{"formula": "monoclinic SnSiO4", "sg": "No. 4", "case": "uniaxial strain ∥ [100]: +3.6%", "xc": "r²SCAN", "hole mass (harmonic mean over directions) [m_e]": 4.505, "energy relative to the unstrained cell [meV/atom]": 1.215, "uniaxial stress, positive in tension [GPa]": 1.113}
{"formula": "monoclinic Bi2Sb2SeTe5", "sg": "No. 6", "xc": "TPSS", "hole mass (harmonic mean over directions) [m_e]": 0.263}
{"formula": "monoclinic CrMo3O12 (chromium molybdenum oxide)", "sg": "No. 6", "xc": "GGA-PBE", "hole mass (harmonic mean over directions) [m_e]": 1.803}
{"formula": "tetragonal Cs2PbSnCl6 (cesium lead tin chloride)", "sg": "No. 123", "case": "[110], [001] shear strain component = +2.25%", "xc": "GGA-PBE", "hole mass (harmonic mean over directions) [m_e]": 0.162, "energy relative to the unstrained cell [meV/atom]": 0.313, "shear stress [GPa]": 0.124}
{"formula": "trigonal MgCd3Zn4O8 (magnesium cadmium zinc oxide)", "sg": "No. 156", "xc": "GGA-PBEsol", "hole mass (harmonic mean over directions) [m_e]": 0.270}
{"formula": "CaWO4", "sg": "I41/a", "case": "at 6 GPa", "xc": "r2SCAN+rVV10", "remark": "doubtful", "hole mass (harmonic mean over directions) [m_e]": 2.008}
{"formula": "ScGa2AlO6", "sg": "R3", "case": "-2.25% biaxial strain in the (0001) plane", "xc": "GGA-PBEsol", "remark": "doubtful", "hole mass (harmonic mean over directions) [m_e]": 2.017}
{"formula": "delafossite CuInO2", "sg": "R-3m", "case": "+1% biaxial strain in the (10-10) plane, other dimensions held", "xc": "GGA-PBEsol", "remark": "doubtful: the gap is so narrow that the bands may be inverted", "hole mass (harmonic mean over directions) [m_e]": 2.364}
{"formula": "monoclinic W3MoO12 (tungsten molybdenum oxide)", "sg": "No. 8", "case": "uniaxial strain ∥ [100]: +1.2%", "xc": "r²SCAN", "remark": "doubtful", "hole mass (harmonic mean over directions) [m_e]": 1.732}
{"formula": "orthorhombic WMo3S8 (tungsten molybdenum sulfide)", "sg": "No. 44", "xc": "GGA-PBE", "hole mass (harmonic mean over directions) [m_e]": 0.686}
{"formula": "24R-silicon carbide", "sg": "No. 160", "case": "+1% (0001) biaxial strain, out-of-plane dimension fixed", "xc": "GFN1-xTB (tight binding)", "hole mass (harmonic mean over directions) [m_e]": 0.915, "expt.": "unstrained SiC (6H, P63mc): hole mass = 1 m_e (single overall value)"}
{"formula": "monoclinic Mg2Zn2Se3Te", "sg": "No. 8", "xc": "PBEsol+D3(BJ)", "hole mass (harmonic mean over directions) [m_e]": 0.319}
{"formula": "ScAgO2", "sg": "R3m", "xc": "LDA", "remark": "doubtful", "hole mass (harmonic mean over directions) [m_e]": 3.402}
{"formula": "orthorhombic BaSrZnO3 (barium strontium zinc oxide)", "sg": "No. 44", "xc": "GGA-PBEsol", "remark": "doubtful", "hole mass (harmonic mean over directions) [m_e]": 1.575}
{"formula": "monoclinic InGa3Al2N6 (indium gallium aluminum nitride)", "sg": "No. 8", "xc": "GGA-PBEsol", "hole mass (harmonic mean over directions) [m_e]": 0.592}
{"formula": "trigonal WMoSSe3", "sg": "No. 156", "case": "[1-100], [11-20] shear strain component = +4.5%", "xc": "GGA-PBE", "hole mass (harmonic mean over directions) [m_e]": 0.911}